A C atom (bonded to 2 H and C, and to 2 Co of the surface) of intact adsorbed AlEt3 on bare Co(0001) surface (coverage = 1.19/nm2) was studied in r²SCAN ΔSCF on r²SCAN+rVV10 geometries (remark: its lab check passed, but had no case like this; partly dissociated, with a bond stretched by over 18%; at best metastable, as a reacted form is lower), where its C 1s core-level binding energy relative to EF (calibrated against one experimental peak) equals 284.11 eV.

Within DFT-LDA, perovskite BaZrO3 with 1 Zn for Ba in 8 formula units (stress-free, space group P1, pseudocubic axes a ≤ b ≤ c, single domain at 0 K and fixed strain) (remark: not checked against measurements; the cell is polar, so this may be a frozen ferroelectric's response) is found to have a dielectric constant along a between fields of ±1 MV/cm of 35.3, a field-induced polarization along a at 1 MV/cm of 3.03 μC cm⁻² and a dielectric energy density under a field of 1 MV/cm applied along a of 1.52 J/cm³.

the decomposition of surface-bound MoCl5 to surface-bound MoCl4 and Cl on Mo(321) with 7.2 coadsorbed CO per nm² (1.11 nm² surface supercell) was studied in rev-vdW-DF2 (remark: the layer rearranges into a higher form than its reference, and a lower one may exist), where its length of the breaking Mo-Cl bond in the transition state equals 3.15 Å, its abs(ν_imag) at the TS, rigid slab equals 69 cm-1, its net Bader charge of the adsorbate at the transition state equals -1.56 e and its ZPE difference between transition state and initial state equals -0.02 eV.

transition state 2 for oxidative attack of aqueous H2SO5 on the Si-Si bond of the Si model cluster SiF3-SiH3 (3 further explicit waters, etchant at 1 mol/L, its parts already together, multistep oxidation; at this point: Si-O forms, Si-Si breaks, O-O breaks and H transfer) was studied in B3LYP-D4/C-PCM, where its Si–Si distance to the leaving group equals 2.428 Å and its imaginary frequency magnitude equals 405 cm-1.

Within HSE06 hybrid DFT, a defect pair of nitrogen incorporated on the oxygen sublattice and a copper interstitial in α-Al2O3 (charge +1, spin 1/2, about C1 symmetry, nucleus: Cu with 1 N at 1.90 Å, 5 O at 1.96 to 2.05 Å and 2 Al at 2.22 to 2.25 Å, part of the defect and with the most spin) (remark: transition-metal guests' couplings missed their lab check; the orbital term is left out, and may be large) is found to have a ⁶³Cu anisotropic hyperfine constant b (A∥ = a + 2b) of 261 MHz.

a lone Pt adatom on stepped Hf(0001) at the B step (triangular microfacet) was studied in transition-state theory on r²SCAN+rVV10 with PBEsol's prefactor (remark: this method missed its lab check on barriers; the slab's magnetism may be an artefact), where its per-path rate constant for hopping along the foot of the step at 25 °C equals 3.9e+07 s⁻¹, its per-path rate constant for hopping along the foot of the step at 100 °C equals 3.1e+08 s⁻¹, its per-path rate constant for hopping along the foot of the step at 250 °C equals 3.4e+09 s⁻¹ and its per-path rate constant for hopping along the foot of the step at 400 °C equals 1.3e+10 s⁻¹.

Within harmonic transition-state theory on r²SCAN+rVV10//rev-vdW-DF2, the reaction Hf(MeCp)(NH3)* → Hf(MeCp)* + NH3* on Hf/N-terminated HfN(100) (remark: the same calculation in rev-vdW-DF2 missed its lab check on barriers) is found to have a 200 °C forward rate constant, log10(k/s⁻¹) of 7.0, a 300 °C forward rate constant, log10(k/s⁻¹) of 8.2, a 400 °C forward rate constant, log10(k/s⁻¹) of 9.0 and a log10 of the reverse reaction rate per site in s⁻¹ at unit coverages and 300 °C of 4.3.

the tetragonal polymorph of HfO2 (P42/nmc) with titanium replacing 6.25% of the host cations (polar-phase (001) in-plane lattice, ε∥ = 0%, this phase in its lowest-energy epitaxial orientation, single quasirandom Hf30Ti2O64 supercell) was studied in r2SCAN meta-GGA (remark: the same calculation in r2SCAN+rVV10 missed its lab check; the tetragonal cell is distorted, and is tetragonal only on average), where its energy relative to the polar orthorhombic Pca2_1 film equals 53.5 meV per formula unit.

A defect pair of substitutional nitrogen and an oxygen interstitial in diamond cubic Si (spin-polarized, total moment 1 μB at charge state 0 and 0 μB at charge state -1) was studied in r²SCAN + one-dimensional multiphonon theory with HSE06 coupling (remark: from an extrapolated curve; other routes probably dominate; such values missed their lab check badly, and real capture can be far faster), where its direct nonradiative multiphonon hole capture cross section at room temperature, initial charge state -1 equals 5.4e-17 cm².

a (111) superlattice of perovskite BaTiO3 and CaTiO3 (1 and 1 cation planes in turn, stress-free, space group R3) was studied in r²SCAN+rVV10 (remark: not checked against measurements), where its average length of the bonds to barium equals 2.770 Å, its shortest Ba–ligand distance equals 2.666 Å, its effective coordination number of Ba equals 11.6, its maximum displacement of barium atoms from their ideal sites equals 0.12 Å, its average length of the bonds to calcium equals 2.563 Å and its shortest Ca–ligand distance equals 2.499 Å.

An In atom (bonded to 6 O; 3.70 Å from the defect) at interstitial H (charge +1; as a hydroxyl; nearest metals In at 2.5 Å, In at 2.5 Å, In at 2.6 Å, In at 2.7 Å and In at 3.5 Å) in amorphous oxide of In and Zn in the atomic ratio 1:2 was studied in r2SCAN meta-GGA (remark: such values missed their lab check, which had only other elements; a learned potential made the glass; includes a lasting rearrangement of the glass), where its C_Q(¹¹⁵In) equals 176 MHz and its quadrupolar asymmetry equals 0.69.

Mn replacing Mo at the coincidence heterointerface of the tetragonal polymorph of MoSi2, (110) face, and the Ti-terminated (111) face of TiN (A = 0.71 nm² per solute, coincidence lattice of 4:9 surface meshes, azimuthal rotation 0.1°, TiN strained by 0.9% and 0.6%) was studied in r2SCAN meta-GGA (remark: this method missed its lab check; an idealized interface, with no sites tried inside the TiN; the conductor would break within itself first), where its Rice-Wang embrittlement energy per solute atom, signed negative for embrittlers and positive for cohesion enhancers, solute ending up on the MoSi2 fracture surface equals -0.64 eV and its ΔW_sep (solute on the MoSi2 fracture surface) equals -0.14 J m⁻².